{"formula": "clean β-Si₃N₄ (0001) surface after reconstruction", "case": "recoil ejection of Si from the surface, kick 25° from the outward normal at a random open azimuth to the Si atom, which has 3 Si-N bonds to the surface and lies 0.66 Å below the highest atom, 1.50 nm² cell at 0 K, one trajectory after a recoil of 19.74 eV, the departing fragment being the kicked atoms with any ligands that hung on them, less any that have broken away", "xc": "r²SCAN molecular dynamics", "magnetic moment within the departing fragment's atomic spheres (at 5.54 fs) [μB]": 0.00, "magnetic moment within the departing fragment's atomic spheres (at 10.6 fs) [μB]": 0.25, "magnetic moment within the departing fragment's atomic spheres (at 15.83 fs) [μB]": 0.03, "magnetic moment within the departing fragment's atomic spheres (at 21.36 fs) [μB]": 0.03, "magnetic moment within the departing fragment's atomic spheres (at 27.48 fs) [μB]": 0.05, "magnetic moment within the departing fragment's atomic spheres (at 34.59 fs) [μB]": 0.14}
{"formula": "initially bare TiN(100), then modified (N replaced by O: 11.2 per nm²)", "case": "recoil ejection of TiO from the surface, kick along the outward normal to the group TiO as a whole with ligands that it shared with its neighbours, which has 4 Ti-O and 3 O-Ti bonds to the surface and whose Ti lies 0.88 Å below the highest atom, 0.71 nm² cell at 0 K, one trajectory after a recoil of 7.328 eV, the departing fragment being the kicked atoms with any ligands that hung on them, less any that have broken away", "xc": "r²SCAN molecular dynamics", "magnetic moment within the departing fragment's atomic spheres (at 12.82 fs) [μB]": 0.88, "magnetic moment within the departing fragment's atomic spheres (at 25.28 fs) [μB]": 1.12, "magnetic moment within the departing fragment's atomic spheres (at 41.71 fs) [μB]": 1.23, "magnetic moment within the departing fragment's atomic spheres (at 63.97 fs) [μB]": 1.93, "magnetic moment within the departing fragment's atomic spheres (at 111.15 fs) [μB]": 2.47, "magnetic moment within the departing fragment's atomic spheres (at 167.29 fs) [μB]": 2.52}